Relaxed structures from a DFT study of interstitial B at the coincidence interface of Al-terminated θ-CuAl2(001) with N-terminated WC-type TaN(0001)

They can include metastable forms and reference structures, such as a clean host or a free molecule. Learned potentials proposed many of the starting structures, and made any amorphous part.

A slab (Al70BCu35N60Ta45), relaxed in r2SCAN with the first 48 atoms held:
211
Lattice="6.0007 6.0007 0 -12.0015 6.0007 0 0 0 35.67" pbc="T T F"
Ta 0.441 1.294 13.439
Ta 2.414 3.296 13.401
Ta -6.003 5.741 13.444
Ta -8.792 6.501 13.379
Ta -3.972 7.672 13.428
Ta -4.737 10.483 13.443
Ta -2.379 2.1 13.466
Ta -5.167 2.895 13.484
Ta -0.363 4.107 13.478
Ta -3.17 4.881 13.535
Ta 4.445 5.267 13.467
Ta 1.62 6.073 13.479
Ta -1.151 6.881 13.515
Ta -6.811 8.509 13.485
Ta -2.006 9.705 13.464
N 0.851 2.896 14.829
N -1.916 3.66 14.823
N -4.884 4.519 14.79
N -7.643 5.353 14.808
N 0.045 5.705 14.819
N -10.351 6.089 14.806
N -2.757 6.54 14.824
N -5.588 7.357 14.766
N 2.057 7.645 14.844
N -8.462 8.091 14.787
N -3.585 9.213 14.848
N -1.157 0.886 14.882
N 2.834 4.846 14.869
N -6.291 10.122 14.871
N -0.752 8.518 15.038
Al -6.489 4.3 15.822
Al -5.239 8.851 15.843
Al -0.708 2.571 15.868
Al 3.184 6.413 15.864
Al -8.789 6.513 15.942
Al -2.411 8.03 15.896
Al -5.866 11.696 15.854
Al 2.431 3.262 15.98
Cu -4.394 6.072 15.993
Al 0.871 7.958 16.275
Cu -2.256 4.601 16.615
Al 0.235 5.35 16.665
Al -6.303 6.619 17.544
Al -4.516 4.263 17.617
Cu -1.063 0.654 17.703
Cu -2.762 2.56 17.84
Cu -3.429 9.233 17.809
Cu -8.434 8.206 17.868
B -3.61 3.332 6.033
N -2.222 3.69 6.378
N -4.633 4.355 6.375
N 2.032 7.944 6.377
N -1.235 0.955 6.529
N 0.716 2.966 6.491
N 2.757 5.006 6.493
N -7.572 5.357 6.506
N -0.053 5.775 6.491
N -10.412 6.15 6.497
N -5.639 7.295 6.511
N -8.447 8.169 6.508
N -0.808 8.561 6.55
N -3.631 9.354 6.51
N -6.432 10.134 6.505
N -2.841 6.53 6.552
Ta 2.374 3.347 7.529
Ta -8.767 6.497 7.541
Ta 0.419 1.32 7.556
Ta -0.452 4.133 7.569
Ta 4.399 5.3 7.565
Ta -5.9 5.619 7.583
Ta 1.587 6.173 7.568
Ta -1.188 6.907 7.598
Ta -4.003 7.72 7.572
Ta -6.778 8.486 7.553
Ta -1.999 9.721 7.572
Ta -4.805 10.523 7.567
Ta -2.337 2.056 7.667
Ta -5.275 2.883 7.706
Ta -3.163 4.994 7.709
N 0.822 2.898 9.12
N -1.973 3.704 9.149
N 2.825 4.897 9.124
N -7.562 5.292 9.12
N 0.035 5.687 9.136
N -10.374 6.088 9.119
N -5.577 7.285 9.125
N 2.016 7.692 9.148
N -8.369 8.092 9.116
N -3.57 9.289 9.139
N -6.371 10.089 9.128
N -1.174 0.889 9.151
N -4.779 4.5 9.16
N -2.766 6.501 9.201
N -0.783 8.488 9.198
Ta 0.427 1.291 10.54
Ta 2.427 3.293 10.523
Ta -8.774 6.492 10.52
Ta -6.776 8.493 10.541
Ta -4.773 10.489 10.541
Ta -2.374 2.092 10.575
Ta -5.172 2.892 10.595
Ta -0.37 4.092 10.555
Ta -3.173 4.889 10.602
Ta 4.43 5.289 10.553
Ta -5.977 5.697 10.552
Ta 1.63 6.089 10.556
Ta -1.168 6.889 10.594
Ta -3.974 7.689 10.558
Ta -1.972 9.692 10.561
N -1.174 0.889 11.991
N 0.82 2.892 11.973
N -1.977 3.697 12.024
N -4.781 4.5 12.03
N 2.834 4.899 11.987
N -7.579 5.295 11.979
N 0.028 5.697 12.013
N -10.386 6.096 11.966
N -2.763 6.482 12.027
N -5.593 7.309 11.981
N 2.023 7.696 12.018
N -8.379 8.103 11.961
N -0.777 8.499 12.025
N -3.572 9.291 11.986
N -6.374 10.094 11.994
Cu -10.682 7.284 17.732
Cu 2.154 6.4 18.084
Cu -0.391 3.39 18.165
Cu -6.929 3.857 18.214
Cu -3.8 6.684 18.246
Cu -6.063 9.099 18.194
Al -8.783 5.523 18.518
Al 3.877 4.615 18.898
Al -2.347 4.73 19.225
Al -1.693 7.647 19.212
Al -5.493 11.422 19.322
Al 0.28 5.649 19.524
Al 1.73 2.968 19.608
Al -4.435 2.515 19.695
Al -1.494 1.471 19.81
Al -5.579 5.438 19.807
Al -7.309 7.451 19.907
Al -4.368 8.601 19.93
Cu -0.545 3.568 20.627
Cu 2.418 6.337 20.596
Cu -9.594 6.629 20.55
Cu -6.545 3.354 20.675
Cu -3.501 6.403 20.708
Cu -6.494 9.555 20.72
Al -7.62 5.441 21.803
Al 4.483 5.505 21.823
Al 0.418 1.457 21.863
Al -2.679 2.539 21.908
Al -1.505 5.526 21.904
Al -2.569 8.495 21.926
Al -4.483 10.478 21.931
Al -4.526 4.369 22.01
Al 1.463 4.439 21.976
Al -5.653 7.374 22.037
Al 0.391 7.396 21.956
Al -8.624 8.561 22.028
Cu -0.573 3.475 23.029
Cu -6.591 3.466 23.118
Cu -9.59 6.478 23.124
Cu -3.555 6.462 23.103
Cu 2.393 6.456 23.119
Cu -6.54 9.477 23.238
Al -1.61 1.516 24.066
Al 3.376 4.416 24.122
Al -5.713 11.628 24.135
Al -2.645 4.37 24.178
Al -8.617 4.472 24.194
Al 0.317 5.477 24.227
Al -4.518 8.504 24.245
Al -4.623 2.457 24.335
Al 1.474 2.468 24.332
Al -5.607 5.492 24.301
Al -7.592 7.396 24.325
Al -1.579 7.453 24.287
Cu -0.544 3.415 25.509
Cu -3.576 6.527 25.547
Cu -6.652 3.402 25.588
Al 2.522 6.359 25.823
Al -6.577 9.742 25.986
Cu -2.829 2.708 26.16
Al -10.066 5.922 26.236
Cu -5.777 7.366 26.262
Al -0.766 0.958 26.426
Cu 2.853 4.086 26.501
Al -3.171 9.187 26.484
Al -7.378 5.498 26.582
Al -4.677 4.485 26.737
Al -2.025 5.039 26.721
Cu 0.419 5.376 26.715
Cu -8.276 7.778 26.745
Cu 1.279 2.26 26.828
Cu -1.482 7.401 26.868
Cu 0.978 7.885 27.045
Al -3.727 6.951 28.061
Al -0.51 3.37 28.171
Al -0.77 9.301 28.242
Al 4.548 5.068 28.311
Al -4.781 10.23 28.374
Al -2.706 1.708 28.509
Al -6.537 8.22 28.59
Al 1.843 5.459 28.713
Al 0.571 0.873 28.802
Al 2.726 2.916 28.839
Al -0.839 6.099 28.927
Al -8.682 6.201 28.871
Al -5.852 5.63 29.054
Al -3.155 4.351 29.154

A slab (Al70BCu35N60Ta45), relaxed in r2SCAN with the first 48 atoms held:
211
Lattice="6.0007 6.0007 0 -12.0015 6.0007 0 0 0 35.67" pbc="T T F"
Ta 0.441 1.294 13.439
Ta 2.414 3.296 13.401
Ta -6.003 5.741 13.444
Ta -8.792 6.501 13.379
Ta -3.972 7.672 13.428
Ta -4.737 10.483 13.443
Ta -2.379 2.1 13.466
Ta -5.167 2.895 13.484
Ta -0.363 4.107 13.478
Ta -3.17 4.881 13.535
Ta 4.445 5.267 13.467
Ta 1.62 6.073 13.479
Ta -1.151 6.881 13.515
Ta -6.811 8.509 13.485
Ta -2.006 9.705 13.464
N 0.851 2.896 14.829
N -1.916 3.66 14.823
N -4.884 4.519 14.79
N -7.643 5.353 14.808
N 0.045 5.705 14.819
N -10.351 6.089 14.806
N -2.757 6.54 14.824
N -5.588 7.357 14.766
N 2.057 7.645 14.844
N -8.462 8.091 14.787
N -3.585 9.213 14.848
N -1.157 0.886 14.882
N 2.834 4.846 14.869
N -6.291 10.122 14.871
N -0.752 8.518 15.038
Al -6.489 4.3 15.822
Al -5.239 8.851 15.843
Al -0.708 2.571 15.868
Al 3.184 6.413 15.864
Al -8.789 6.513 15.942
Al -2.411 8.03 15.896
Al -5.866 11.696 15.854
Al 2.431 3.262 15.98
Cu -4.394 6.072 15.993
Al 0.871 7.958 16.275
Cu -2.256 4.601 16.615
Al 0.235 5.35 16.665
Al -6.303 6.619 17.544
Al -4.516 4.263 17.617
Cu -1.063 0.654 17.703
Cu -2.762 2.56 17.84
Cu -3.429 9.233 17.809
Cu -8.434 8.206 17.868
N -1.25 0.968 6.515
N 0.751 2.969 6.51
N -2.046 3.766 6.535
N -4.841 4.563 6.535
N 2.753 4.971 6.513
N -7.643 5.362 6.508
N -0.045 5.766 6.534
N -10.449 6.167 6.499
N -2.842 6.563 6.536
N -5.645 7.365 6.512
N 1.956 7.767 6.533
N -8.447 8.169 6.498
N -0.841 8.562 6.533
N -3.644 9.365 6.512
N -6.45 10.17 6.506
Ta 0.403 1.316 7.564
Ta -2.394 2.114 7.592
Ta -5.192 2.912 7.6
Ta 2.405 3.318 7.561
Ta -0.393 4.114 7.589
Ta -3.191 4.912 7.605
Ta 4.405 5.317 7.573
Ta -5.994 5.714 7.578
Ta 1.607 6.115 7.591
Ta -8.796 6.516 7.553
Ta -1.191 6.912 7.603
Ta -3.994 7.715 7.578
Ta -6.795 8.516 7.566
Ta -1.992 9.714 7.578
Ta -4.796 10.516 7.564
N -1.177 0.893 9.141
N 0.822 2.896 9.135
N 2.827 4.899 9.139
N -7.568 5.285 9.136
N -10.377 6.09 9.124
N -5.571 7.291 9.14
N -8.372 8.095 9.124
N -3.567 9.287 9.14
N -6.373 10.092 9.134
N -1.975 3.694 9.162
N -4.768 4.488 9.163
N 0.027 5.695 9.161
N -2.766 6.486 9.165
N 2.027 7.694 9.161
N -0.768 8.487 9.162
Ta 0.423 1.292 10.541
Ta 2.426 3.295 10.535
Ta -8.775 6.49 10.525
Ta -6.774 8.494 10.546
Ta -4.773 10.489 10.542
Ta -2.374 2.093 10.57
Ta -5.172 2.892 10.581
Ta -0.375 4.093 10.568
Ta -3.172 4.889 10.588
Ta 4.429 5.293 10.554
Ta -5.972 5.692 10.555
Ta 1.628 6.094 10.569
Ta -1.17 6.891 10.585
Ta -3.97 7.686 10.554
Ta -1.968 9.687 10.557
N -1.175 0.89 11.993
N 0.82 2.891 11.978
N -1.98 3.698 12.025
N -4.778 4.498 12.026
N 2.835 4.899 11.992
N -7.58 5.293 11.98
N 0.025 5.7 12.019
N -10.387 6.095 11.968
N -2.764 6.479 12.026
N -5.59 7.309 11.982
N 2.022 7.7 12.018
N -8.379 8.103 11.964
N -0.774 8.499 12.023
N -3.571 9.291 11.986
N -6.373 10.095 11.996
Cu -10.682 7.275 17.727
Cu 2.168 6.396 18.087
Cu -0.387 3.386 18.163
Cu -6.932 3.853 18.218
Cu -3.789 6.678 18.246
Cu -6.057 9.089 18.197
Al -8.784 5.522 18.514
Al 3.882 4.61 18.894
Al -2.336 4.722 19.225
Al -1.678 7.633 19.213
Al -5.494 11.417 19.313
Al 0.295 5.636 19.523
Al 1.737 2.953 19.598
Al -4.441 2.5 19.688
Al -1.504 1.466 19.805
Al -5.58 5.425 19.814
Al -7.313 7.445 19.907
Al -4.361 8.578 19.932
Cu -0.529 3.56 20.626
Cu 2.422 6.332 20.603
Cu -9.596 6.619 20.553
Cu -6.537 3.338 20.686
Cu -3.494 6.386 20.711
Cu -6.486 9.553 20.71
Al 0.426 1.468 21.841
Al -7.624 5.406 21.79
Al 4.462 5.488 21.821
Al -2.679 2.548 21.89
Al -1.483 5.519 21.908
Al -2.54 8.462 21.938
Al -4.452 10.461 21.912
Al -4.537 4.365 22.026
Al 1.496 4.415 21.96
Al -5.657 7.336 22.022
Al 0.41 7.38 21.967
Al -8.615 8.557 22.035
Cu -0.554 3.464 23.035
Cu -6.582 3.429 23.146
Cu -3.529 6.438 23.112
Cu 2.42 6.433 23.126
Cu -9.586 6.465 23.112
Cu -6.537 9.477 23.211
Al -5.769 11.678 24.015
Al -1.653 1.564 24.06
Al -4.474 8.493 24.136
Al -2.611 4.368 24.18
Al -8.567 4.483 24.213
Al 0.441 5.373 24.212
Al -4.618 2.468 24.336
Al 3.398 4.37 24.259
Al -5.653 5.509 24.308
Al -7.594 7.413 24.33
Al 1.484 2.393 24.396
Al -1.498 7.36 24.357
Cu -3.61 6.514 25.533
Cu -6.689 3.44 25.609
Cu -0.516 3.407 25.566
Al -6.276 9.752 25.827
Al 2.46 6.408 25.898
Cu -2.87 2.735 26.147
Al -10.137 5.736 26.116
Al -0.847 0.865 26.337
Cu 1.954 4.081 26.327
Cu -5.781 7.373 26.337
Al -3.367 9.043 26.462
Al -7.523 5.654 26.644
Cu 0.152 5.732 26.591
Cu -8.316 8.26 26.61
Al -4.807 4.581 26.773
Al -2.121 4.995 26.771
Cu -1.581 7.439 26.923
Cu 1.209 1.893 26.99
Cu 0.891 8.064 27.098
Al 4.159 4.806 27.761
B -9.084 4.615 27.914
Al -0.306 3.536 28.127
Al -3.723 6.808 28.117
Al -1.164 9.48 28.227
Al -2.721 1.734 28.519
Al -5.14 10.247 28.497
Al -6.775 8.116 28.645
Al 1.604 5.674 28.653
Al -9.358 6.557 28.681
Al 2.448 3.121 28.836
Al -0.123 0.814 28.893
Al -1.033 6.113 28.978
Al -3.215 4.299 29.202
Al -5.856 5.628 29.16

A slab (Al70Cu35N60Ta45), relaxed in r2SCAN with the first 48 atoms held:
210
Lattice="6.0007 6.0007 0 -12.0015 6.0007 0 0 0 35.67" pbc="T T F"
Ta 0.441 1.294 13.439
Ta 2.414 3.296 13.401
Ta -6.003 5.741 13.444
Ta -8.792 6.501 13.379
Ta -3.972 7.672 13.428
Ta -4.737 10.483 13.443
Ta -2.379 2.1 13.466
Ta -5.167 2.895 13.484
Ta -0.363 4.107 13.478
Ta -3.17 4.881 13.535
Ta 4.445 5.267 13.467
Ta 1.62 6.073 13.479
Ta -1.151 6.881 13.515
Ta -6.811 8.509 13.485
Ta -2.006 9.705 13.464
N 0.851 2.896 14.829
N -1.916 3.66 14.823
N -4.884 4.519 14.79
N -7.643 5.353 14.808
N 0.045 5.705 14.819
N -10.351 6.089 14.806
N -2.757 6.54 14.824
N -5.588 7.357 14.766
N 2.057 7.645 14.844
N -8.462 8.091 14.787
N -3.585 9.213 14.848
N -1.157 0.886 14.882
N 2.834 4.846 14.869
N -6.291 10.122 14.871
N -0.752 8.518 15.038
Al -6.489 4.3 15.822
Al -5.239 8.851 15.843
Al -0.708 2.571 15.868
Al 3.184 6.413 15.864
Al -8.789 6.513 15.942
Al -2.411 8.03 15.896
Al -5.866 11.696 15.854
Al 2.431 3.262 15.98
Cu -4.394 6.072 15.993
Al 0.871 7.958 16.275
Cu -2.256 4.601 16.615
Al 0.235 5.35 16.665
Al -6.303 6.619 17.544
Al -4.516 4.263 17.617
Cu -1.063 0.654 17.703
Cu -2.762 2.56 17.84
Cu -3.429 9.233 17.809
Cu -8.434 8.206 17.868
N -1.25 0.968 6.515
N 0.751 2.969 6.51
N -2.046 3.766 6.535
N -4.841 4.563 6.535
N 2.753 4.971 6.513
N -7.643 5.362 6.508
N -0.045 5.766 6.534
N -10.449 6.167 6.499
N -2.842 6.562 6.536
N -5.645 7.365 6.512
N 1.956 7.767 6.533
N -8.447 8.169 6.498
N -0.841 8.562 6.533
N -3.643 9.365 6.512
N -6.45 10.17 6.506
Ta 0.403 1.315 7.564
Ta -2.394 2.114 7.592
Ta -5.192 2.912 7.6
Ta 2.405 3.318 7.561
Ta -0.393 4.114 7.589
Ta -3.191 4.912 7.605
Ta 4.405 5.317 7.573
Ta -5.994 5.714 7.578
Ta 1.607 6.115 7.591
Ta -8.796 6.516 7.553
Ta -1.191 6.912 7.602
Ta -3.994 7.715 7.578
Ta -6.795 8.516 7.566
Ta -1.992 9.714 7.578
Ta -4.796 10.515 7.564
N -1.177 0.893 9.141
N 0.822 2.896 9.135
N 2.827 4.899 9.139
N -7.568 5.285 9.136
N -10.377 6.09 9.124
N -5.571 7.291 9.14
N -8.372 8.095 9.124
N -3.567 9.287 9.14
N -6.373 10.092 9.134
N -1.975 3.694 9.162
N -4.768 4.488 9.163
N 0.027 5.695 9.161
N -2.766 6.486 9.165
N 2.027 7.694 9.161
N -0.768 8.487 9.162
Ta 0.423 1.292 10.541
Ta 2.426 3.294 10.534
Ta -8.775 6.49 10.524
Ta -6.774 8.494 10.546
Ta -4.773 10.489 10.542
Ta -2.374 2.093 10.57
Ta -5.172 2.892 10.581
Ta -0.375 4.093 10.568
Ta -3.172 4.889 10.588
Ta 4.429 5.293 10.554
Ta -5.972 5.692 10.555
Ta 1.628 6.094 10.569
Ta -1.17 6.891 10.585
Ta -3.97 7.686 10.554
Ta -1.968 9.687 10.557
N -1.175 0.89 11.993
N 0.82 2.891 11.978
N -1.98 3.698 12.025
N -4.779 4.498 12.026
N 2.835 4.899 11.992
N -7.58 5.293 11.98
N 0.025 5.701 12.019
N -10.387 6.095 11.968
N -2.763 6.479 12.026
N -5.59 7.309 11.982
N 2.022 7.699 12.018
N -8.379 8.103 11.964
N -0.774 8.499 12.023
N -3.571 9.29 11.986
N -6.373 10.095 11.997
Cu -10.686 7.272 17.716
Cu 2.157 6.402 18.079
Cu -0.387 3.385 18.166
Cu -6.938 3.857 18.227
Cu -3.794 6.677 18.25
Cu -6.059 9.088 18.194
Al -8.799 5.526 18.523
Al 3.868 4.605 18.866
Al -2.337 4.722 19.227
Al -1.692 7.636 19.229
Al -5.5 11.419 19.332
Al 0.299 5.636 19.521
Al 1.739 2.916 19.604
Al -4.435 2.523 19.704
Al -1.489 1.484 19.804
Al -5.589 5.417 19.821
Al -7.331 7.43 19.909
Al -4.355 8.587 19.93
Cu -0.519 3.567 20.631
Cu 2.433 6.35 20.581
Cu -9.594 6.588 20.595
Cu -6.549 3.336 20.701
Cu -3.506 6.378 20.718
Cu -6.498 9.54 20.692
Al -7.615 5.416 21.838
Al 4.467 5.482 21.789
Al 0.427 1.463 21.856
Al -2.653 2.575 21.896
Al 1.515 4.428 21.933
Al -1.492 5.518 21.906
Al -4.463 10.447 21.921
Al -4.53 4.353 22.03
Al -5.647 7.346 22.009
Al 0.408 7.373 21.951
Al -2.549 8.435 21.955
Al -8.631 8.533 22.033
Cu -0.539 3.486 23.043
Cu -3.522 6.429 23.134
Cu 2.449 6.459 23.084
Cu -6.585 3.394 23.166
Cu -9.604 6.43 23.198
Cu -6.547 9.474 23.195
Al -5.838 11.677 24
Al -1.647 1.619 24.085
Al -8.602 4.369 24.208
Al 3.389 4.377 24.215
Al 0.494 5.396 24.177
Al -4.522 8.463 24.174
Al -4.595 2.461 24.332
Al -2.558 4.435 24.27
Al -5.667 5.508 24.256
Al -7.585 7.425 24.289
Al 1.455 2.442 24.377
Al -1.486 7.294 24.416
Cu -0.481 3.511 25.623
Cu -3.63 6.491 25.566
Cu -0.742 9.358 25.637
Al 2.557 6.445 25.85
Al -10.01 5.906 25.927
Al -6.289 9.891 25.942
Cu -2.787 2.764 26.096
Cu -5.855 7.435 26.243
Al -0.724 0.913 26.344
Cu 1.976 4.184 26.302
Al -4.741 4.472 26.538
Al -7.451 5.564 26.534
Cu 0.102 5.908 26.476
Cu -8.268 8.318 26.541
Al -3.533 9.124 26.554
Cu 1.323 1.988 26.93
Cu -1.79 7.488 27.021
Al -2.138 4.963 27.12
Cu 1.104 8.038 27.268
Al 4.396 5.126 28.11
Al -3.995 6.738 28.079
Al 0.002 3.778 28.191
Al -0.744 9.36 28.248
Al -4.913 10.549 28.448
Al -2.46 1.946 28.477
Al 1.83 5.792 28.523
Al -9.045 6.553 28.541
Al -6.603 8.467 28.514
Al 2.629 3.193 28.748
Al 0.147 1.11 28.921
Al -0.651 6.505 28.94
Al -6.328 5.83 29.024
Al -4.105 4.021 29.074

A slab (Al70BCu35N60Ta45), relaxed in r2SCAN with the first 48 atoms held:
211
Lattice="6.0007 6.0007 0 -12.0015 6.0007 0 0 0 35.67" pbc="T T F"
Ta 0.441 1.294 13.439
Ta 2.414 3.296 13.401
Ta -6.003 5.741 13.444
Ta -8.792 6.501 13.379
Ta -3.972 7.672 13.428
Ta -4.737 10.483 13.443
Ta -2.379 2.1 13.466
Ta -5.167 2.895 13.484
Ta -0.363 4.107 13.478
Ta -3.17 4.881 13.535
Ta 4.445 5.267 13.467
Ta 1.62 6.073 13.479
Ta -1.151 6.881 13.515
Ta -6.811 8.509 13.485
Ta -2.006 9.705 13.464
N 0.851 2.896 14.829
N -1.916 3.66 14.823
N -4.884 4.519 14.79
N -7.643 5.353 14.808
N 0.045 5.705 14.819
N -10.351 6.089 14.806
N -2.757 6.54 14.824
N -5.588 7.357 14.766
N 2.057 7.645 14.844
N -8.462 8.091 14.787
N -3.585 9.213 14.848
N -1.157 0.886 14.882
N 2.834 4.846 14.869
N -6.291 10.122 14.871
N -0.752 8.518 15.038
Al -6.489 4.3 15.822
Al -5.239 8.851 15.843
Al -0.708 2.571 15.868
Al 3.184 6.413 15.864
Al -8.789 6.513 15.942
Al -2.411 8.03 15.896
Al -5.866 11.696 15.854
Al 2.431 3.262 15.98
Cu -4.394 6.072 15.993
Al 0.871 7.958 16.275
Cu -2.256 4.601 16.615
Al 0.235 5.35 16.665
Al -6.303 6.619 17.544
Al -4.516 4.263 17.617
Cu -1.063 0.654 17.703
Cu -2.762 2.56 17.84
Cu -3.429 9.233 17.809
Cu -8.434 8.206 17.868
B -4.4 6.121 6.026
N -4.76 4.735 6.377
N -3.014 6.481 6.378
N -5.426 7.147 6.357
N -1.232 0.931 6.513
N 0.79 2.952 6.508
N -2.028 3.75 6.546
N 2.754 4.969 6.522
N -7.608 5.359 6.528
N -0.076 5.761 6.513
N -10.435 6.154 6.497
N 1.962 7.8 6.512
N -8.374 8.159 6.495
N -0.846 8.567 6.489
N -3.64 9.33 6.53
N -6.441 10.097 6.504
Ta 2.437 3.296 7.547
Ta -8.8 6.521 7.548
Ta 0.396 1.322 7.567
Ta -2.399 2.097 7.583
Ta -5.211 2.967 7.574
Ta -0.377 4.117 7.58
Ta 4.424 5.285 7.559
Ta 1.58 6.142 7.557
Ta -1.248 6.929 7.577
Ta -6.702 8.421 7.57
Ta -1.987 9.706 7.578
Ta -4.803 10.519 7.558
Ta -3.134 4.854 7.677
Ta -6.075 5.681 7.687
Ta -3.961 7.796 7.688
N -1.174 0.89 9.135
N 0.825 2.893 9.129
N -4.781 4.489 9.148
N 2.829 4.896 9.129
N 0.028 5.696 9.145
N -10.379 6.091 9.124
N -5.581 7.301 9.139
N 2.026 7.692 9.145
N -8.365 8.101 9.108
N -0.761 8.48 9.136
N -6.379 10.086 9.118
N -1.972 3.691 9.17
N -7.584 5.285 9.174
N -2.767 6.498 9.15
N -3.569 9.303 9.178
Ta 0.424 1.291 10.541
Ta 2.427 3.296 10.529
Ta 4.427 5.292 10.549
Ta -8.778 6.494 10.529
Ta -6.778 8.499 10.544
Ta -4.777 10.492 10.546
Ta -2.373 2.089 10.568
Ta -5.17 2.887 10.567
Ta -0.371 4.093 10.565
Ta -3.172 4.889 10.591
Ta -5.971 5.692 10.57
Ta 1.629 6.093 10.556
Ta -1.165 6.889 10.571
Ta -3.971 7.685 10.569
Ta -1.966 9.685 10.567
N -1.176 0.889 11.991
N 0.821 2.892 11.975
N -1.979 3.696 12.022
N -4.777 4.495 12.025
N 2.834 4.899 11.988
N -7.583 5.293 11.983
N 0.025 5.701 12.013
N -10.388 6.095 11.968
N -2.76 6.478 12.025
N -5.593 7.312 11.986
N 2.022 7.699 12.013
N -8.378 8.104 11.963
N -0.77 8.495 12.017
N -3.571 9.294 11.988
N -6.375 10.095 11.996
Cu -10.682 7.284 17.732
Cu 2.154 6.4 18.084
Cu -0.391 3.391 18.165
Cu -6.929 3.857 18.214
Cu -3.799 6.684 18.246
Cu -6.063 9.099 18.194
Al -8.782 5.523 18.517
Al 3.878 4.615 18.898
Al -2.347 4.73 19.225
Al -1.693 7.647 19.213
Al -5.493 11.423 19.322
Al 0.28 5.649 19.524
Al 1.73 2.968 19.607
Al -4.435 2.516 19.696
Al -1.492 1.472 19.81
Al -5.579 5.438 19.807
Al -7.309 7.45 19.907
Al -4.368 8.601 19.93
Cu -0.544 3.569 20.627
Cu 2.419 6.338 20.595
Cu -9.594 6.628 20.551
Cu -6.544 3.354 20.675
Cu -3.501 6.403 20.709
Cu -6.494 9.554 20.719
Al -7.619 5.441 21.804
Al 4.484 5.505 21.821
Al 0.419 1.458 21.863
Al -2.677 2.54 21.907
Al -1.504 5.526 21.904
Al -2.569 8.496 21.926
Al -4.483 10.478 21.931
Al -4.525 4.369 22.01
Al 1.464 4.44 21.975
Al -5.652 7.374 22.037
Al 0.391 7.396 21.956
Al -8.624 8.561 22.028
Cu -0.572 3.475 23.03
Cu -6.59 3.465 23.119
Cu -9.59 6.478 23.125
Cu -3.555 6.462 23.104
Cu 2.393 6.458 23.117
Cu -6.541 9.477 23.237
Al -1.611 1.517 24.066
Al 3.378 4.42 24.12
Al -5.714 11.628 24.134
Al -2.644 4.37 24.178
Al -8.617 4.471 24.194
Al 0.32 5.476 24.227
Al -4.519 8.504 24.246
Al -4.621 2.456 24.336
Al 1.477 2.47 24.333
Al -5.607 5.492 24.3
Al -7.591 7.395 24.325
Al -1.579 7.453 24.288
Cu -0.541 3.415 25.509
Cu -3.576 6.529 25.547
Cu -6.651 3.401 25.589
Al 2.522 6.359 25.826
Al -6.581 9.74 25.984
Cu -2.827 2.709 26.164
Al -10.069 5.915 26.235
Cu -5.777 7.365 26.266
Al -0.768 0.953 26.423
Cu 2.842 4.081 26.495
Al -3.169 9.184 26.485
Al -7.38 5.497 26.581
Al -4.678 4.488 26.734
Al -2.026 5.039 26.719
Cu 0.414 5.383 26.716
Cu -8.279 7.776 26.743
Cu 1.277 2.251 26.827
Cu -1.477 7.399 26.87
Cu 0.982 7.889 27.049
Al -3.724 6.948 28.062
Al -0.508 3.369 28.167
Al -0.767 9.303 28.243
Al 4.541 5.063 28.306
Al -4.785 10.226 28.372
Al -2.696 1.699 28.512
Al -6.546 8.222 28.59
Al 1.839 5.46 28.713
Al 0.562 0.869 28.803
Al 2.718 2.913 28.837
Al -0.849 6.089 28.932
Al -8.687 6.199 28.869
Al -3.161 4.34 29.147
Al -5.854 5.635 29.051
